Computed values

1. silver (100) surface, bare before adsorption, with 6.0 × 10¹⁴ Cl atoms/cm² adsorbed, removal of one surface atom as AgCl(g), periodic surface cell, 1.33 nm² in area: r2SCAN+rVV10 (remark: not checked against measurements; an upper bound) energy required for removal at the least strongly held site found, any ligands being taken from the surface 3.62 eV
2. rearranged form of bare β-Si3N4(0001), after replacing 4.0 N per nm² by 3 Cl each, removal of one surface atom as SiCl4(g), 1.50 nm² cell: HSE06//r2SCAN+rVV10 (remark: not checked against measurements; a rebuilt layer, which a real surface needn't reach; an upper bound) energy required for removal at the least strongly held site found, any ligands being taken from the surface 1.98 eV
3. Si(100)-(2×1), with one Cl on each dimer atom, after replacing 6.8 Cl per nm² by F, removal of one surface atom as SiF(g), 1.18 nm² cell: RPBE//r2SCAN+rVV10 (remark: not checked against measurements; an upper bound) energy required for removal at the least strongly held site found, any ligands being taken from the surface 5.12 eV
4. gold (100) surface, bare before adsorption, with 5.9 × 10¹⁴ Br atoms/cm² adsorbed, removal of one surface atom as AuBr3(g), periodic surface cell, 1.34 nm² in area: r2SCAN+rVV10 (remark: not checked against measurements; an upper bound) energy required for removal at the least strongly held site found, any ligands being taken from the surface 5.11 eV